DFT results

Formula	Case	Theory	Remark	Change in adsorbate Bader electron population from the ground state to the core-hole state (overestimates electron transfer)	Difference between the highest and lowest initial-state C 1s shifts of like atoms [eV]
hydroxylated α-cristobalite SiO2(101) (single silanols, 4.9 OH/nm²)	C atom (in C9H17N2O3Zr; bonded to 3 H and N; one of 3 alike) of the adsorbed product of the step O-Zr(C5H5)(NMe2)2* + O3 → O-Zr(C5H5)(NMe2)(NMeCH2-OOOH)* (earlier: ZrCp(NMe2)3 binds at O-H and loses NMe2 as HNMe2), coverage 0.61 × 10¹⁴ cm⁻²	r2SCAN on r2SCAN+rVV10 geometries	the product may have lower forms	0.09	0.23